Computed values

TASK predicts that substitutional Ti on an Zn site near the amorphous HfO2/amorphous InGaZn4O7 interface (2.0 Å deep in a-InGaZn4O7, measured from interface 1) (remark: one site in one model; shallow levels aren't counted) has a stable defect charge from VBM to CBM of amorphous InGaZn4O7 of 2 e.

DFT-r2SCAN predicts that Sn on Zn's site with added H near the interface of amorphous Al2O3 on amorphous InGaZn4O7 (2.3 Å into the amorphous InGaZn4O7 from interface 1) (remark: one site in one model; shallow levels aren't counted) has a stable defect charge from VBM to CBM of amorphous InGaZn4O7 of 3 e.